Calculated properties

Q: What does r2SCAN give for MnPd2Al4 (R-3m)?
A: The bulk elastic modulus is 129 GPa.